Calculated properties

We ran PBEsol on O6PbSr2Zr [I4/m] (remark: doubtful) and found that its harmonic average of the effective mass of holes over crystal directions is 1.624 mₑ.